{"formula": "In2AgCsTe4", "sg": "C2/c, no. 15", "xc": "r²SCAN", "shear modulus [GPa]": 9, "Young's modulus E [GPa]": 23}